Task: estimate the HSE06 result for Gd substituting for Y in YB6 in Pm-3m (1 in 8).
Answer: substitutional energy -0.10 eV

Q: What does PET-MAD-S 1.6 (machine-learned potential) give for rhombohedral Cl12 K1 Na1 Tc2 in R-3m?
A: The bulk elastic modulus is 13 GPa.

Task: estimate the PBEsol result for a neutral Sn interstitial (Sn_i) in triclinic Ge3 Si8 Sn3 in P1 (42-atom supercell, elemental reference states).
Answer: defect formation energy 2.47 eV

Q: What does LDA give for a neutral Te interstitial (Te_i) in monoclinic Ca1 In2 Sn1 Te4 in P2/m (32-atom simulation cell)?
A: The density of states within about 0.4 eV of the Fermi energy is 0.388 states/eV per atom.

Q: What does r2SCAN give for the (001) surface of Ti3V2N4 in C2/m (6.2 Å film)?
A: The calculated band gap is 0.00 eV.

Q: What does SevenNet-l3i5 (machine-learned potential) give for tetragonal As1 Co1 Nb4 in P4/mcc?
A: The minimum optical phonon frequency ω_min at the Γ point (imaginary modes negative) is 61.63 1/cm.

Q: What does PBEsol give for orthorhombic Pd4 Te1 (100) in Fdd2 (slab thickness = 9.6 Å)?
A: The calculated band gap is 0.00 eV.

Q: What does LDA give for the (010) surface of monoclinic scandium niobate (ScNbO4) in C2/c (slab thickness = 10.5 Å) (remark: doubtful: the cells may differ in a second way, such as a distortion that only some of them made, so their differences needn't come from the stated change)?
A: The ionisation energy is 6.87 eV.

Q: What does LDA give for N substituting for S (site 2 of 3) in Cu3AsS4 in Pmn21 (1 in 16) (remark: doubtful: it includes the strain energy of another functional's geometry)?
A: The substitutional energy is 1.48 eV.

Task: estimate the WC result for tetragonal Ni1 Ru2 Sc3 (110) in P4/mmm (slab thickness = 4.5 Å).
Answer: density of states within about 0.2 eV of the Fermi energy 0.802 states/eV per atom

Task: estimate the PBEsol result for neutral H in an interstitial position (H_i) in orthorhombic distrontium silicide (supercell of 24 atoms, under strontium-rich conditions).
Answer: defect formation energy 0.25 eV

Q: What does rev-vdW-DF2 give for neutral C in an interstitial position (C_i) in trigonal Ag1 Au1 Pd2 Sn4 in P-3m1 (32-atom supercell, elemental reference states) (remark: doubtful: it includes the strain energy of another functional's geometry)?
A: The defect formation energy is 4.09 eV.

Q: What does PET-OMat-S (machine-learned potential) give for tetragonal Co1 Si1 Y1 in P4/nmm?
A: The formation energy per atom is -0.75 eV per atom.

Task: estimate the PET-OMat-S (machine-learned potential) result for rhombohedral Ag3 Cu2 (11-20) in R-3m (slab thickness = 11.1 Å).
Answer: surface energy σ 0.91 J/m²

Task: estimate the HSE06 result for Ga substituting for Ge (5-fold site) in Ni2ZrGe2 in P4/nmm (1 in 16) (remark: doubtful: it relaxed to a cell whose proportions differ from the given one's by over 8%).
Answer: substitutional energy 0.42 eV

Task: estimate the HSE06 result for a neutral In interstitial in BaAu2In in R-3m (32-atom cell, from the pure elements) (remark: doubtful: it includes the strain energy of another functional's geometry).
Answer: defect formation energy 0.64 eV